AlTa2C (P63/mmc, #194), neutral aluminum vacancy defect, Al-rich | LDA | formation energy E_f: 3.07 eV
BiLa2Te(10-14) (R-3m, #166) | r²SCAN+rVV10 | electron work function: 3.03 eV
Cu7SrP8N16(001) (I-4, #82) | r²SCAN | surface energy: 0.17 J m⁻²
WMo3Se8 (P-6m2), (0001) surface | r²SCAN+rVV10 | depth of the conduction band minimum below the vacuum level in semilocal DFT: 4.19 eV | ionisation potential from a semi-local functional: 5.14 eV
Au2IrLa5(110) (Pbam, #55) | r²SCAN+rVV10 | surface energy: 0.92 J m⁻²
Au2LiSi(100) (Pnma, #62) | r²SCAN | electron work function: 4.04 eV
Zr5Tm(0001) (P-62m, #189), slab: large | RPBE | ΔE_OH* (RPBE): -2.21 eV
CsV5Se8 (C2/m), (20-1) surface | r²SCAN | E_ads(H) from r2SCAN: 0.66 eV
Re3Tl2Se6 (C2/c, #15) | r²SCAN+rVV10 | density: 9.10 g/cm^3 | E_compound − E_competing phases: -65 meV/atom | energy of cohesion: 4.58 eV/atom
Al8Cu4Th (I4/mmm, #139) | r²SCAN | shear modulus: 61 GPa | tensile modulus: 156 GPa
Sn8MoO12(SO4)7 (C2) | r²SCANh | computed band gap: 4.49 eV
Tl4V2O7 (P-3m1) | r²SCAN+rVV10 | net spin moment: 0.00 μB per atom
CdBa2As2 (Ibam, #72) | r²SCAN | formation energy from the elements: -1.12 eV/atom
BeFe2Si (Fm-3m, #225), spin-unpolarized | r²SCAN | formation energy from the elements: -0.13 eV/atom
La5Ge3 (P63/mcm), (0001) surface, another cut | r²SCAN | surface energy: 0.80 J m⁻²
Rh6CaGeP3 (P-6m2, #187) | r²SCAN | net spin moment: 0.00 μB per atom